First-principles data

| Compound | Case | Method | Remark | Harmonic wavenumber (intensity-weighted mean) [cm-1] |
|---|---|---|---|---|
| Q³ α-cristobalite SiO2(101) surface (4.9 SiOH nm⁻²) | band of the rock of CH3 bonded to O (2 modes per cell) at the reacting site after the step O-HfCl3* + MeOH → O-HfCl2(OMe)* + HCl (earlier: HfCl4 binds at O-H and loses Cl as HCl), cell area 1.6 nm² | rev-vdW-DF2 | such values missed their lab check in r2SCAN+rVV10; the product may have lower forms | 1144 |